Formula & Space group & Theory & Enthalpy of mixing ΔH_mix from the Amm2 end members K3TaNb2O9 and Na3TaNb2O9 [meV per atom] \\
\hline
KNa2TaNb2O9 & Pm, #6 & r²SCAN & 0.621 \\